{"formula": "Hf2OSe", "sg": "R3m", "xc": "MACE-MPA-0 (machine-learned potential)", "elastic modulus C44 [GPa]": 53.59, "VRH Poisson's ratio": 0.359, "aggregate compressional wave velocity V_P [km/s]": 4.352, "speed of sound (shear waves, polycrystal) [km/s]": 2.040, "elastic Debye temperature θ_D [K]": 274.9}
{"formula": "Ga₇P₄N₃", "sg": "R3m", "xc": "PET-OMat-S (machine-learned potential)", "elastic modulus C44 [GPa]": 50.71, "VRH Poisson's ratio": 0.245, "Vickers hardness (empirical model) [GPa]": 8.476, "aggregate compressional wave velocity V_P [km/s]": 6.005, "speed of sound (shear waves, polycrystal) [km/s]": 3.489, "elastic Debye temperature θ_D [K]": 449.8}
{"formula": "ScPdZnSn", "sg": "F-43m", "xc": "GGA-PBEsol", "elastic modulus C44 [GPa]": 49.97, "direction-averaged Drude plasma frequency [eV]": 5.396, "ρ_0λ averaged over transport directions [10⁻¹⁶ Ω m²]": 11.83, "VRH Poisson's ratio": 0.412}
{"formula": "Hg₈S₃SeTe₄", "sg": "P3m1", "xc": "PET-OMat-S (machine-learned potential)", "elastic modulus C44 [GPa]": 9.94, "VRH Poisson's ratio": 0.362, "aggregate compressional wave velocity V_P [km/s]": 2.729, "speed of sound (shear waves, polycrystal) [km/s]": 1.271, "elastic Debye temperature θ_D [K]": 133.7}
{"formula": "Ta5VN6", "sg": "P-6", "xc": "PET-OMAD-S (machine-learned potential)", "elastic modulus C44 [GPa]": 198.0, "VRH Poisson's ratio": 0.252, "aggregate compressional wave velocity V_P [km/s]": 6.337, "speed of sound (shear waves, polycrystal) [km/s]": 3.648, "elastic Debye temperature θ_D [K]": 544.0}
{"formula": "In₅P₂As₃", "sg": "I4̄m2", "xc": "GFN1-xTB (tight binding)", "elastic modulus C44 [GPa]": 22.12, "VRH Poisson's ratio": 0.364, "Vickers hardness (empirical model) [GPa]": 2.643, "aggregate compressional wave velocity V_P [km/s]": 3.965, "speed of sound (shear waves, polycrystal) [km/s]": 1.833, "elastic Debye temperature θ_D [K]": 203.8}
{"formula": "Cs₃OI", "sg": "Pm3̄m", "xc": "GGA-PBEsol", "elastic modulus C44 [GPa]": 7.67, "VRH Poisson's ratio": 0.263, "aggregate compressional wave velocity V_P [km/s]": 2.531, "speed of sound (shear waves, polycrystal) [km/s]": 1.435, "elastic Debye temperature θ_D [K]": 139.8}
{"formula": "Zn6SSe5", "sg": "P3m1", "xc": "Stillinger-Weber (force field)", "elastic modulus C44 [GPa]": 28.60, "VRH Poisson's ratio": 0.314, "aggregate compressional wave velocity V_P [km/s]": 4.610, "speed of sound (shear waves, polycrystal) [km/s]": 2.402, "elastic Debye temperature θ_D [K]": 284.2}
{"formula": "scheelite-type ZrGeO₄", "xc": "GGA-PBEsol", "elastic modulus C44 [GPa]": 75.14, "VRH Poisson's ratio": 0.319, "aggregate compressional wave velocity V_P [km/s]": 7.562, "speed of sound (shear waves, polycrystal) [km/s]": 3.898, "elastic Debye temperature θ_D [K]": 595.2}
{"formula": "ScPdP", "sg": "F4̄3m", "xc": "LDA", "elastic modulus C44 [GPa]": 66.99, "VRH Poisson's ratio": 0.350, "aggregate compressional wave velocity V_P [km/s]": 5.832, "speed of sound (shear waves, polycrystal) [km/s]": 2.801, "elastic Debye temperature θ_D [K]": 365.3}
{"formula": "MgCdHg₂S₄", "sg": "P3m1", "xc": "PET-OMAD-S+D3(BJ) (machine-learned potential)", "elastic modulus C44 [GPa]": 10.31, "VRH Poisson's ratio": 0.406, "aggregate compressional wave velocity V_P [km/s]": 3.674, "speed of sound (shear waves, polycrystal) [km/s]": 1.459, "elastic Debye temperature θ_D [K]": 171.3}
{"formula": "SrAcGaO₄", "sg": "I4mm", "xc": "SevenNet-0+D3(BJ) (machine-learned potential)", "elastic modulus C44 [GPa]": 62.73, "VRH Poisson's ratio": 0.307, "aggregate compressional wave velocity V_P [km/s]": 5.447, "speed of sound (shear waves, polycrystal) [km/s]": 2.873, "elastic Debye temperature θ_D [K]": 399.2}
{"formula": "LiHfPdAl", "sg": "F4̄3m", "xc": "GGA-PBEsol", "elastic modulus C44 [GPa]": 104.1, "VRH Poisson's ratio": 0.255, "aggregate compressional wave velocity V_P [km/s]": 5.152, "speed of sound (shear waves, polycrystal) [km/s]": 2.955, "elastic Debye temperature θ_D [K]": 392.6}
{"formula": "TaPt₆Sn", "sg": "P4/mmm", "xc": "MACE-MPA-0 (machine-learned potential)", "elastic modulus C44 [GPa]": 49.71, "VRH Poisson's ratio": 0.376, "aggregate compressional wave velocity V_P [km/s]": 3.937, "speed of sound (shear waves, polycrystal) [km/s]": 1.757, "elastic Debye temperature θ_D [K]": 232.5}
{"formula": "TiIr4Al5", "sg": "P4/mmm", "xc": "MACE-MPA-0 (machine-learned potential)", "elastic modulus C44 [GPa]": 123.7, "VRH Poisson's ratio": 0.307, "aggregate compressional wave velocity V_P [km/s]": 5.475, "speed of sound (shear waves, polycrystal) [km/s]": 2.892, "elastic Debye temperature θ_D [K]": 398.0}
{"formula": "Au₂SnInSb", "sg": "P3m1", "xc": "PET-OMat-S (machine-learned potential)", "elastic modulus C44 [GPa]": 7.44, "VRH Poisson's ratio": 0.470, "aggregate compressional wave velocity V_P [km/s]": 2.544, "speed of sound (shear waves, polycrystal) [km/s]": 0.605, "elastic Debye temperature θ_D [K]": 70.14}
{"formula": "MoCoAl2", "sg": "P4/mmm", "xc": "HSE", "remark": "not the ground state; doubtful", "elastic modulus C44 [GPa]": 125.9}
{"formula": "GaNbO4", "sg": "I41md", "xc": "PET-MAD-S 1.6 (machine-learned potential)", "elastic modulus C44 [GPa]": 94.59, "VRH Poisson's ratio": 0.303, "aggregate compressional wave velocity V_P [km/s]": 7.719, "speed of sound (shear waves, polycrystal) [km/s]": 4.103, "elastic Debye temperature θ_D [K]": 616.1}
{"formula": "ZrNbTiN₃", "sg": "P6₃22", "xc": "MACE-MPA-0 (machine-learned potential)", "elastic modulus C44 [GPa]": 92.88, "VRH Poisson's ratio": 0.320, "aggregate compressional wave velocity V_P [km/s]": 8.107, "speed of sound (shear waves, polycrystal) [km/s]": 4.168, "elastic Debye temperature θ_D [K]": 621.9}
{"formula": "CdHgZn2Te4", "sg": "P-42m", "xc": "Stillinger-Weber (force field)", "elastic modulus C44 [GPa]": 19.75, "ω_max(Γ) of the simulation cell [cm-1]": 260.9, "VRH Poisson's ratio": 0.329, "aggregate compressional wave velocity V_P [km/s]": 3.353, "speed of sound (shear waves, polycrystal) [km/s]": 1.692, "elastic Debye temperature θ_D [K]": 179.8}
{"formula": "Li₂Cd₂PSb", "sg": "R3m", "xc": "GGA-PBEsol", "elastic modulus C44 [GPa]": 28.54, "VRH Poisson's ratio": 0.258, "aggregate compressional wave velocity V_P [km/s]": 4.147, "speed of sound (shear waves, polycrystal) [km/s]": 2.369, "elastic Debye temperature θ_D [K]": 283.2}
{"formula": "CaTiNi₂", "sg": "P4/mmm", "xc": "MACE-MPA-0 (machine-learned potential)", "elastic modulus C44 [GPa]": 28.03, "VRH Poisson's ratio": 0.308, "aggregate compressional wave velocity V_P [km/s]": 5.021, "speed of sound (shear waves, polycrystal) [km/s]": 2.642, "elastic Debye temperature θ_D [K]": 343.4}
{"formula": "CaCd₂GeSi", "sg": "I4mm", "xc": "MACE-MPA-0 (machine-learned potential)", "elastic modulus C44 [GPa]": 2.14, "VRH Poisson's ratio": 0.414}
{"formula": "Pd5SnGe", "sg": "P4/mmm", "xc": "MACE-MPA-0 (machine-learned potential)", "elastic modulus C44 [GPa]": 57.61, "VRH Poisson's ratio": 0.341, "aggregate compressional wave velocity V_P [km/s]": 4.379, "speed of sound (shear waves, polycrystal) [km/s]": 2.151, "elastic Debye temperature θ_D [K]": 281.8}
{"formula": "SrRh₂P₂", "sg": "P3₂21", "xc": "GGA-PBEsol", "elastic modulus C44 [GPa]": 68.88, "VRH Poisson's ratio": 0.310, "aggregate compressional wave velocity V_P [km/s]": 5.552, "speed of sound (shear waves, polycrystal) [km/s]": 2.913, "elastic Debye temperature θ_D [K]": 369.8}
{"formula": "Rh₃Ga", "sg": "Pm3̄m", "xc": "GGA-PBEsol", "elastic modulus C44 [GPa]": 116.3, "direction-averaged Drude plasma frequency [eV]": 5.028, "ρ_0λ averaged over transport directions [10⁻¹⁶ Ω m²]": 7.331, "VRH Poisson's ratio": 0.386}
{"formula": "NiCu2Al", "sg": "P4/mmm", "xc": "PET-OMat-S (machine-learned potential)", "elastic modulus C44 [GPa]": 91.10, "VRH Poisson's ratio": 0.321}
{"formula": "Nb3Mo2Ru", "sg": "P4/mmm", "xc": "PET-OMAD-S (machine-learned potential)", "elastic modulus C44 [GPa]": 53.29, "VRH Poisson's ratio": 0.353, "aggregate compressional wave velocity V_P [km/s]": 5.588, "speed of sound (shear waves, polycrystal) [km/s]": 2.667, "elastic Debye temperature θ_D [K]": 354.2}
{"formula": "In₃GaPAs₃", "sg": "R3m", "xc": "GGA-PBEsol", "elastic modulus C44 [GPa]": 26.40, "VRH Poisson's ratio": 0.289, "Vickers hardness (empirical model) [GPa]": 4.445, "aggregate compressional wave velocity V_P [km/s]": 4.319, "speed of sound (shear waves, polycrystal) [km/s]": 2.354, "elastic Debye temperature θ_D [K]": 263.3}
{"formula": "TiSiC₂", "sg": "R3m", "xc": "SevenNet-l3i5 (machine-learned potential)", "elastic modulus C44 [GPa]": 25.94, "VRH Poisson's ratio": 0.345}
{"formula": "MoCo₈", "sg": "I4/mmm", "xc": "PET-OMat-S (machine-learned potential)", "elastic modulus C44 [GPa]": 141.5, "VRH Poisson's ratio": 0.270, "aggregate compressional wave velocity V_P [km/s]": 5.709, "speed of sound (shear waves, polycrystal) [km/s]": 3.205, "elastic Debye temperature θ_D [K]": 474.5}
{"formula": "BaIrZn₃", "sg": "I4mm", "xc": "PET-OMAD-S (machine-learned potential)", "remark": "doubtful: it relaxed to a cell whose proportions differ from the given one's by over 8%", "elastic modulus C44 [GPa]": 30.15, "VRH Poisson's ratio": 0.328, "aggregate compressional wave velocity V_P [km/s]": 3.281, "speed of sound (shear waves, polycrystal) [km/s]": 1.660, "elastic Debye temperature θ_D [K]": 202.7}